Computed values

InGaSSe (space group R3m), sheet, 1 layer / r2SCAN+D3(BJ) (remark: doubtful) / electron affinity 3.78 eV
(010)-oriented orthorhombic BaF2 surface, slab thickness = 8.2 Å / PBEsol / ionization potential 6.56 eV